Calculated properties

LAK run on monoclinic Ti4RuIrSi4 [C2/m, no. 12] (remark: doubtful: it includes the strain energy of another functional's geometry) finished: formation energy = -0.8 eV per atom
r²SCAN-L run on cubic NbPt3 [Pm-3m, no. 221] finished: formation energy = -0.5 eV per atom
HSE06 hybrid DFT run on NiTaO4 [I-4m2] (remark: doubtful: a missing or small moment may come from starting with too little spin, or none) finished: formation energy = -1.9 eV per atom
HSE06 hybrid DFT run on Sr3NiO4 [R-3c] finished: formation energy = -2.4 eV per atom